Simulation summary

CuLi2TlO2 (I4mm) by PBE+D3 → calculated direct gap E_g,dir 0.940 eV